Q: What does r2SCAN give for Mn on the Ni site at the coincidence interface between NiAl(110) and Si-terminated 3C-SiC(111) (area per solute 1.16 nm², supercell with 10:14 surface cells, rotation angle 10.9°, in-plane strains in SiC of 1.4% and -0.6%) (remark: this method missed its lab check; an idealized interface, with no sites tried inside the SiC; may not be fully relaxed; includes a transfer of charge that parted faces wouldn't have)?
A: The change in ideal work of separation per segregant atom, Rice-Wang thermodynamic model, segregant on the SiC fracture surface (negative if embrittling) is 0.74 eV and the ΔW_sep (solute on the SiC fracture surface) is 0.10 J m⁻².